First-principles data

| compound | method | remark | result |
|---|---|---|---|
| gas-phase reaction IrCl3 → IrCl2 + Cl | PBE0-D3(BJ) | not checked against measurements; spin-orbit coupling is treated only roughly | reaction enthalpy at 298 K 249.5 kJ/mol |
| the gas-phase silylation Ti(CH3)Cl3 + Si2Cl6 → Ti(SiCl3)Cl3 + SiCl3CH3 | r²SCAN-D4//ωB97X-D3(BJ) | not checked against measurements | reaction enthalpy at 298 K -16.4 kJ/mol |
| bimolecular gas-phase insertion step SiF2 + RhCl3 → Rh(SiClF2)Cl2 | CCSD(T)//ωB97X-D3(BJ) | the same calculation in ωB97M-V missed its lab check on transition metals' reaction enthalpies; a ground state's spin is unsure; a large T1 diagnostic | reaction enthalpy at 298 K -311.6 kJ/mol |
| gas-phase Si<sub>2</sub>H<sub>6</sub> activation by RhH(CO)<sub>3</sub> through oxidative addition to yield RhH(SiH<sub>3</sub>)<sub>2</sub>(CO)<sub>3</sub> | ωB97M-V//ωB97X-D3(BJ) | this method missed its lab check on transition metals' reaction enthalpies | reaction enthalpy at 298 K -108.6 kJ/mol; Gibbs energy of reaction at 100 °C and 1 bar -44.1 kJ/mol; Gibbs energy of reaction at 200 °C and 1 bar -26.2 kJ/mol; Gibbs energy of reaction at 300 °C and 1 bar -8.4 kJ/mol; Gibbs energy of reaction at 400 °C and 1 bar 9.3 kJ/mol |